Within PBEsol ΔSCF on r²SCAN+rVV10 geometries, a Zr atom (in C8H26N4Zr; bonded to 4 N, and to O of the surface) of reacted Zr(NMe2)4 (turned into C8H26N4Zr (with H2 from the slab, on O)) on hydroxylated monoclinic HfO2(-111), with 2.3 terminal OH, 2.3 bridging OH and 2.3 H2O per nm² (coverage 0.76 per nm²) (remark: its lab check passed, but had no case like this; its calibration, in a metal, may not carry over; other products may be lower; less sure for a transition metal in a compound) is found to have a Zr 3d5/2 binding energy (referenced to the vacuum level of the adsorbate-free surface, calibrated to one measured line) of 186.05 eV.